DFT results

r2SCAN meta-GGA run on Cu2TiZn (F-43m, #216) finished: ΔE_f = -0.13 eV/atom
r2SCAN meta-GGA run on Ag2F7Rb (C2/c, #15) finished: ΔE_f = -1.62 eV/atom